DFT results

rev-vdW-DF2 gives Au4Zr (I4/m, No. 87) a near-Fermi-level density of states (DOS, window half-width ≈ 0.2 eV) of 0.392 states/eV per atom.

r²SCAN gives PdPtSb4 (P4/mmm, No. 123) a volume per atom of 23.9 A^3/atom.

SevenNet-0 (machine-learned potential) gives Li2Al2SiS6 (Cc) a softest optical mode frequency at q = 0 (negative if unstable) of 54.94 cm^-1.

PBEsol+DMFT predicts that CrSnInF6 (P3, No. 143) has a maximum long-time d-shell magnetic moment in the paramagnetic phase of 2.957 μB and a maximum instantaneous local moment of a d shell of 3.038 μB.

HSE gives ordered In0.5Ga0.25Al0.25Se (I-4, No. 82) a volume per atom of 28.2 A^3/atom.

r²SCAN gives InLaRb2O4 (P2/m, No. 10) a computed minimum direct band gap of 2.683 eV.

DFT-LDA gives Al4Au3Ru (P4/mmm, No. 123) a formation energy per atom of -0.41 eV/atom.

PBEsol+D3(BJ)+SOC gives tungsten digermanide (WGe2) (I4/mmm, No. 139) (under biaxial strain of +2.4% in the (110) plane, other dimensions fixed) a computed band gap of 0.00 eV.

optPBE-vdW gives W5Se2 (I4/mmm) a near-Fermi-level density of states (DOS, window half-width ≈ 0.2 eV) of 0.553 states/eV per atom.

GGA-PBEsol predicts that Mn8C (Fm-3m, No. 225) (remark: doubtful) has a formation energy per atom of -0.06 eV/atom.

r2SCAN-L gives PbAg2BaSSe3 (Cm, No. 8) a computed band gap of 0.00 eV.

HSE gives FeRuLaSi2 (I-4m2, No. 119) (remark: without LO-TO splitting) a maximum zone-center phonon frequency (no LO-TO splitting) of 450 cm^-1.